Relaxed structures from a DFT study of Mn on B's site at the P core of the 30° Shockley partial in BP (F-43m)

They can include metastable forms and reference structures, such as a clean host or a free molecule. Learned potentials proposed many of the starting structures, and made any amorphous part.

The defect in the dipole's cell (B287MnP288, charge -2, net moment 4 μB), relaxed in r2SCAN:
576
Lattice="17.1489 -15.7539 0.7958 16.2748 15.7539 -0.6512 0 0 12.8304" pbc="T T T"
P 10.02 7.554 -0.246
B 11.886 8.2 -0.155
B 23.001 8.197 -0.203
B 13.819 2.943 -0.055
P 13.773 4.908 -0.105
P 19.339 4.911 -0.086
B 15.627 5.56 -0.084
B 21.177 5.575 -0.128
P 15.61 7.524 -0.095
P 21.161 7.53 -0.138
B 17.462 8.174 -0.091
P 17.466 10.135 -0.067
P 11.898 10.171 -0.134
B 13.77 10.81 -0.074
B 19.314 10.783 -0.087
P 17.548 2.289 -0.018
B 19.381 2.95 -0.042
P 19.332 12.742 -0.028
P 13.813 12.775 -0.008
B 15.682 13.43 0.02
P 10.29 -0.364 0.086
B 12.105 0.314 0.055
B 17.628 0.325 0.061
B 10.366 -2.33 0.202
B 21.471 -2.28 0.211
B 8.574 -4.985 0.344
P 8.56 -3.043 0.306
P 23.421 -5.548 0.363
P 25.293 -2.86 0.408
P 6.725 -5.617 0.458
B 25.291 -4.863 0.45
B 4.886 -2.361 0.597
B 27.21 -2.253 0.731
B 3.08 0.345 0.843
P 32.944 -0.336 0.945
P 4.799 -0.404 0.959
B 31.135 0.335 0.979
P 3.364 2.315 0.987
P 27.365 -0.284 1.092
B 5.269 3.003 1.096
P 5.301 4.95 1.142
B 27.602 3.022 1.23
P 27.623 4.963 1.255
B 7.199 5.559 1.262
B 9.075 8.218 1.325
P 9.137 2.252 1.417
P 25.77 2.394 1.41
P 10.966 4.906 1.422
B 23.938 5.611 1.369
P 23.928 7.552 1.371
P 7.504 -0.48 1.549
B 10.999 2.932 1.484
B 22.144 2.969 1.502
P 16.563 4.906 1.529
P 22.109 4.928 1.462
B 12.828 5.563 1.48
B 18.408 5.561 1.519
P 12.817 7.534 1.465
P 18.389 7.521 1.508
B 14.679 8.182 1.505
B 20.234 8.175 1.479
P 14.69 10.149 1.531
P 20.233 10.129 1.497
B 16.55 10.8 1.549
B 9.285 0.288 1.634
B 20.408 0.333 1.639
P 14.764 2.287 1.573
P 20.32 2.298 1.562
B 16.607 2.943 1.573
P 16.585 12.766 1.612
B 18.434 13.429 1.607
P 13.024 -0.337 1.683
P 18.578 -0.328 1.668
P 24.077 -0.274 1.666
B 14.856 0.323 1.663
P 14.965 -13.434 1.76
B 16.822 -12.772 1.759
P 16.87 -10.808 1.813
B 18.731 -10.154 1.835
B 15.039 -7.53 1.84
P 15.022 -5.569 1.824
B 16.868 -4.913 1.818
P 11.28 -2.969 1.815
P 16.824 -2.95 1.768
B 13.109 -2.302 1.766
B 18.667 -2.293 1.769
B 13.189 -10.14 1.853
P 13.194 -8.185 1.865
P 18.748 -8.187 1.852
B 9.5 -7.554 1.948
B 20.611 -7.532 1.896
P 9.487 -5.606 1.941
P 20.603 -5.563 1.873
B 11.32 -4.931 1.862
B 22.464 -4.9 1.932
P 22.432 -2.928 1.863
B 7.615 -2.385 1.915
B 24.284 -2.231 1.922
P 24.359 -8.206 2.035
B 25.763 0.536 1.987
P 26.235 -5.547 2.099
B 5.801 -4.981 2.093
P 5.801 -3.037 2.131
B 28.118 -4.919 2.255
P 28.153 -2.948 2.324
B 30.053 -2.313 2.401
P 2.203 -0.334 2.421
B 5.941 0.302 2.439
B 0.403 0.334 2.453
P 30.236 -0.334 2.57
B 28.461 0.336 2.64
P 6.191 2.267 2.682
P 28.514 2.33 2.778
B 8.124 2.867 2.944
P 8.132 4.869 2.909
B 26.702 5.622 2.876
B 24.842 3.116 2.975
P 24.844 5.017 2.967
B 10.007 5.55 2.994
P 10.007 7.539 2.963
B 23.006 8.182 3.005
P 11.958 2.276 3.128
P 23.059 2.335 3.11
P 13.77 4.906 3.103
P 19.343 4.909 3.121
B 15.625 5.56 3.123
B 21.181 5.571 3.078
P 15.61 7.525 3.113
P 21.162 7.526 3.069
B 11.878 8.19 3.055
B 17.464 8.178 3.117
P 17.472 10.142 3.14
P 11.892 10.167 3.076
B 13.765 10.807 3.138
B 19.323 10.797 3.121
B 23.092 0.355 3.216
P 17.551 2.289 3.187
B 13.811 2.94 3.153
B 19.386 2.948 3.163
P 13.806 12.775 3.207
P 19.354 12.764 3.177
B 15.675 13.43 3.235
P 10.207 -0.357 3.292
P 15.802 -0.331 3.276
P 21.307 -0.316 3.277
B 12.052 0.311 3.26
B 17.638 0.325 3.262
P 17.72 -13.437 3.357
B 14.074 -12.762 3.39
B 19.597 -12.772 3.388
P 14.105 -10.802 3.438
P 19.652 -10.806 3.446
B 15.954 -10.148 3.425
P 15.965 -8.186 3.441
B 17.817 -7.532 3.45
P 17.805 -5.568 3.432
B 14.089 -4.916 3.424
P 14.044 -2.954 3.375
P 19.615 -2.948 3.398
B 10.336 -2.32 3.412
B 15.882 -2.296 3.357
B 21.46 -2.279 3.421
B 21.523 -10.143 3.518
P 10.427 -8.191 3.534
P 21.544 -8.178 3.525
B 12.268 -7.531 3.477
P 12.25 -5.576 3.46
B 19.657 -4.912 3.456
P 8.52 -2.994 3.532
B 23.42 -7.534 3.606
P 23.423 -5.548 3.571
B 8.557 -4.953 3.558
P 25.305 -2.872 3.61
P 6.723 -5.622 3.668
B 25.296 -4.868 3.656
B 4.926 -2.338 3.794
B 27.233 -2.264 3.922
B 25.796 0.532 3.874
P 5.029 -0.356 4.001
B 3.204 0.323 4.01
P 27.473 -0.296 4.192
P 32.918 -0.335 4.184
B 31.105 0.334 4.221
P 3.368 2.303 4.185
B 5.266 2.951 4.273
P 5.307 4.922 4.33
B 27.616 3.027 4.404
P 27.628 4.965 4.448
P 25.794 2.389 4.474
B 7.192 5.549 4.47
B 9.07 8.213 4.535
P 9.119 2.227 4.632
P 10.959 4.893 4.631
B 23.938 5.609 4.601
P 23.928 7.549 4.596
B 10.987 2.919 4.691
B 22.14 2.969 4.719
P 16.563 4.905 4.734
P 22.108 4.928 4.678
B 12.823 5.557 4.687
B 18.408 5.56 4.724
P 12.815 7.528 4.672
P 18.389 7.52 4.715
B 14.678 8.179 4.712
B 20.233 8.174 4.685
P 14.692 10.146 4.737
P 20.234 10.129 4.705
P 24.18 -0.269 4.762
P 14.763 2.286 4.776
P 20.317 2.297 4.776
B 16.607 2.942 4.777
B 16.553 10.799 4.755
P 16.593 12.765 4.817
B 18.45 13.425 4.811
P 13.017 -0.34 4.878
P 18.572 -0.329 4.887
B 9.273 0.282 4.897
B 14.853 0.321 4.859
B 20.393 0.332 4.866
P 14.959 -13.434 4.977
B 16.818 -12.77 4.975
P 16.867 -10.806 5.024
B 18.729 -10.151 5.047
B 15.04 -7.53 5.046
P 15.023 -5.57 5.029
B 16.868 -4.914 5.024
P 11.274 -2.969 5.016
P 16.824 -2.951 4.973
B 13.105 -2.304 4.969
B 18.665 -2.293 4.977
B 13.192 -10.138 5.055
P 13.196 -8.185 5.068
P 18.748 -8.184 5.063
B 20.61 -7.525 5.109
P 9.487 -5.609 5.143
P 20.605 -5.557 5.084
B 11.319 -4.931 5.067
B 22.469 -4.895 5.138
P 22.442 -2.919 5.067
B 24.306 -2.225 5.113
P 24.355 -8.213 5.243
B 9.5 -7.556 5.153
B 7.625 -2.412 5.2
P 26.231 -5.548 5.309
B 5.8 -4.981 5.301
P 5.808 -3.036 5.346
B 28.11 -4.917 5.467
P 28.142 -2.94 5.54
B 30.035 -2.308 5.616
P 7.649 -0.527 5.561
P 2.277 -0.341 5.599
B 0.462 0.329 5.637
B 5.931 0.303 5.607
P 30.145 -0.324 5.806
B 28.306 0.361 5.88
P 6.192 2.257 5.881
P 28.468 2.338 5.99
P 8.131 4.862 6.118
B 26.711 5.598 6.076
B 8.124 2.861 6.154
B 24.904 2.96 6.174
P 24.877 4.931 6.169
B 10.005 5.545 6.201
P 10.006 7.534 6.17
B 23.001 8.187 6.209
P 11.966 2.268 6.335
P 23.083 2.314 6.312
P 13.771 4.905 6.309
P 19.339 4.909 6.328
B 15.626 5.559 6.33
B 21.176 5.571 6.285
P 15.61 7.524 6.32
P 21.16 7.525 6.275
B 11.878 8.187 6.26
B 17.463 8.176 6.324
P 17.471 10.14 6.348
P 11.893 10.163 6.281
B 13.767 10.806 6.341
B 19.322 10.79 6.329
B 23.226 0.359 6.397
P 17.549 2.288 6.393
B 13.816 2.939 6.359
B 19.381 2.949 6.37
P 13.812 12.773 6.407
P 19.351 12.755 6.387
B 15.682 13.429 6.435
P 10.272 -0.36 6.52
P 15.806 -0.333 6.475
P 21.378 -0.318 6.465
B 12.103 0.304 6.48
B 17.63 0.324 6.465
P 17.734 -13.439 6.561
B 14.052 -12.768 6.602
B 19.606 -12.78 6.593
P 14.096 -10.804 6.647
B 15.949 -10.15 6.635
P 15.962 -8.186 6.649
P 17.805 -5.566 6.64
B 14.092 -4.921 6.628
P 14.05 -2.959 6.576
P 19.618 -2.943 6.604
B 10.352 -2.334 6.628
B 15.884 -2.297 6.56
B 21.47 -2.28 6.626
P 19.656 -10.814 6.651
B 21.53 -10.168 6.717
P 10.43 -8.212 6.733
P 21.547 -8.191 6.728
B 12.27 -7.541 6.68
B 17.816 -7.531 6.659
P 12.254 -5.585 6.662
B 19.658 -4.908 6.664
B 23.419 -7.538 6.813
P 23.42 -5.549 6.779
B 8.579 -5.005 6.78
P 8.553 -3.073 6.756
P 25.292 -2.861 6.824
P 6.726 -5.632 6.872
B 25.29 -4.864 6.866
B 4.923 -2.35 6.993
B 27.208 -2.253 7.147
P 4.998 -0.36 7.168
B 3.194 0.318 7.233
P 32.953 -0.337 7.36
B 31.14 0.335 7.397
P 3.371 2.299 7.398
P 27.362 -0.283 7.509
B 5.273 2.939 7.484
P 5.31 4.914 7.54
B 27.601 3.023 7.644
P 27.623 4.963 7.667
B 7.193 5.546 7.678
B 9.071 8.211 7.74
P 9.134 2.222 7.843
P 25.769 2.394 7.826
P 10.963 4.892 7.837
B 23.939 5.603 7.782
P 23.931 7.541 7.783
B 11 2.917 7.897
B 22.143 2.966 7.917
P 16.565 4.905 7.942
P 22.109 4.924 7.877
B 12.826 5.558 7.894
B 18.409 5.559 7.932
P 12.815 7.529 7.879
P 18.389 7.517 7.923
B 14.678 8.18 7.92
B 20.233 8.167 7.893
P 14.69 10.148 7.945
P 20.233 10.119 7.912
P 14.774 2.286 7.982
P 20.319 2.297 7.976
B 16.613 2.944 7.985
B 16.55 10.798 7.963
P 16.588 12.765 8.023
B 18.442 13.42 8.018
P 13.078 -0.342 8.075
P 18.577 -0.329 8.079
P 24.075 -0.274 8.082
B 9.354 0.274 8.131
B 14.89 0.321 8.065
B 20.407 0.333 8.053
P 14.968 -13.434 8.177
B 16.826 -12.773 8.178
P 16.87 -10.809 8.23
P 15.023 -5.57 8.237
B 16.868 -4.913 8.232
P 11.303 -2.986 8.217
P 16.825 -2.95 8.18
B 13.128 -2.309 8.173
B 18.667 -2.292 8.183
B 18.733 -10.157 8.254
B 13.189 -10.14 8.267
P 13.194 -8.186 8.278
P 18.748 -8.189 8.269
B 15.039 -7.53 8.254
B 20.61 -7.532 8.312
P 9.511 -5.662 8.343
P 20.602 -5.562 8.289
B 11.332 -4.949 8.272
B 22.463 -4.9 8.347
P 22.431 -2.927 8.278
B 24.283 -2.231 8.337
P 24.355 -8.214 8.449
B 9.514 -7.59 8.354
B 7.65 -2.49 8.398
B 25.761 0.536 8.404
P 26.233 -5.551 8.513
B 5.803 -5.004 8.5
P 5.808 -3.07 8.539
B 28.116 -4.922 8.669
P 28.152 -2.949 8.738
P 7.679 -0.578 8.671
B 30.052 -2.314 8.815
P 2.266 -0.347 8.819
B 5.939 0.271 8.776
B 0.446 0.327 8.85
P 30.236 -0.334 8.983
B 28.46 0.337 9.054
P 6.205 2.239 9.097
P 28.513 2.332 9.193
P 8.135 4.864 9.325
B 26.704 5.613 9.293
B 8.137 2.861 9.362
B 24.841 3.115 9.392
P 24.844 5.014 9.384
B 10.009 5.548 9.407
P 10.008 7.538 9.377
B 23.006 8.169 9.419
P 11.986 2.277 9.538
P 23.058 2.334 9.526
P 13.778 4.909 9.516
P 19.343 4.907 9.536
B 15.629 5.561 9.537
B 21.181 5.567 9.493
P 15.611 7.524 9.527
P 21.162 7.52 9.484
B 11.879 8.19 9.468
B 17.462 8.173 9.531
P 11.892 10.167 9.49
B 19.315 10.78 9.535
B 23.09 0.355 9.632
P 17.553 2.289 9.602
B 13.829 2.946 9.565
B 19.387 2.947 9.579
P 17.467 10.134 9.554
B 13.766 10.807 9.552
P 19.341 12.737 9.587
P 13.807 12.775 9.619
B 15.678 13.429 9.646
P 10.411 -0.361 9.695
P 15.816 -0.332 9.691
P 21.304 -0.316 9.693
B 12.186 0.315 9.657
B 17.645 0.325 9.678
P 17.733 -13.442 9.771
B 14.073 -12.762 9.805
B 19.614 -12.788 9.81
B 15.954 -10.148 9.841
P 17.803 -5.568 9.848
B 14.095 -4.919 9.839
P 14.055 -2.958 9.789
P 19.613 -2.948 9.814
B 10.389 -2.351 9.821
B 15.889 -2.297 9.772
B 21.458 -2.279 9.837
P 14.104 -10.801 9.853
P 19.658 -10.818 9.861
B 21.531 -10.165 9.924
P 15.964 -8.185 9.857
P 21.548 -8.19 9.932
B 12.272 -7.538 9.892
B 17.817 -7.532 9.866
P 12.258 -5.584 9.875
B 19.656 -4.912 9.871
P 8.602 -3.161 9.929
P 10.433 -8.205 9.951
B 23.42 -7.537 10.019
P 23.422 -5.549 9.984
B 8.6 -5.066 9.961
P 25.305 -2.872 10.024
P 6.731 -5.642 10.079
B 25.295 -4.869 10.07
B 4.906 -2.397 10.162
B 27.232 -2.264 10.336
B 25.795 0.532 10.289
P 5.019 -0.447 10.352
B 3.225 0.302 10.442
P 27.472 -0.296 10.606
P 32.933 -0.337 10.585
B 31.115 0.334 10.626
P 3.394 2.287 10.613
B 5.292 2.94 10.703
P 5.315 4.916 10.742
B 27.615 3.028 10.822
P 25.793 2.39 10.891
P 27.628 4.966 10.869
B 7.201 5.556 10.884
B 9.074 8.217 10.948
P 7.862 -0.625 10.951
P 9.158 2.238 11.045
P 10.972 4.906 11.043
B 23.937 5.608 11.019
P 23.929 7.547 11.015
B 11.012 2.934 11.1
B 22.139 2.969 11.136
P 16.565 4.907 11.15
P 22.107 4.927 11.095
B 12.832 5.564 11.1
B 18.41 5.561 11.14
P 12.819 7.534 11.086
P 18.39 7.521 11.13
B 14.681 8.181 11.127
B 20.236 8.174 11.1
P 20.236 10.129 11.119
P 24.179 -0.269 11.178
B 9.489 0.283 11.247
P 14.772 2.288 11.194
P 20.316 2.297 11.193
B 16.613 2.944 11.194
P 14.692 10.147 11.152
B 16.551 10.796 11.169
P 16.59 12.762 11.23
B 18.444 13.417 11.224
P 13.061 -0.34 11.302
P 18.57 -0.329 11.307
B 14.88 0.323 11.285
B 20.392 0.332 11.285
P 14.962 -13.435 11.389
B 16.822 -12.773 11.387
P 16.869 -10.808 11.437
P 15.023 -5.57 11.447
B 16.868 -4.914 11.441
P 11.301 -2.983 11.435
P 16.824 -2.951 11.392
B 13.126 -2.307 11.387
B 18.665 -2.293 11.395
B 18.732 -10.155 11.46
B 13.192 -10.138 11.472
P 13.195 -8.185 11.487
P 18.749 -8.187 11.476
B 15.039 -7.529 11.463
B 20.612 -7.531 11.519
P 20.605 -5.56 11.496
B 11.33 -4.944 11.485
P 22.442 -2.92 11.482
B 7.695 -2.483 11.505
B 24.306 -2.225 11.528
B 9.509 -7.577 11.578
P 9.504 -5.643 11.567
B 22.469 -4.896 11.552
P 24.358 -8.209 11.655
P 26.232 -5.546 11.723
B 5.808 -4.977 11.712
P 5.818 -3.024 11.737
B 28.112 -4.914 11.881
P 28.144 -2.938 11.954
B 30.038 -2.308 12.029
P 2.26 -0.347 12.014
B 0.453 0.328 12.044
P 30.15 -0.324 12.216
Mn 6.305 0.144 12.281
B 28.309 0.361 12.291
P 28.468 2.338 12.405
P 6.265 2.418 12.373
P 8.169 4.908 12.529
B 26.71 5.601 12.501
B 8.181 2.938 12.572
B 24.903 2.961 12.591
P 24.877 4.933 12.587
B 10.028 5.579 12.614
P 23.084 2.315 12.728
B 23.226 0.359 12.813
P 11.97 2.28 12.751
P 15.802 -0.332 12.907
P 21.378 -0.318 12.882
P 17.735 -13.441 12.973
B 14.052 -12.768 13.015
B 19.609 -12.782 13.006
B 15.95 -10.151 13.048
B 14.091 -4.919 13.049
P 14.048 -2.957 13.002
P 19.619 -2.944 13.02
B 15.883 -2.296 12.982
P 14.097 -10.804 13.062
P 19.658 -10.814 13.063
B 21.532 -10.166 13.131
P 15.963 -8.186 13.065
P 21.549 -8.19 13.139
B 12.269 -7.539 13.102
B 17.817 -7.532 13.073
P 12.252 -5.582 13.087
P 17.805 -5.567 13.055
B 19.659 -4.91 13.078
P 10.429 -8.208 13.164
B 23.42 -7.536 13.226
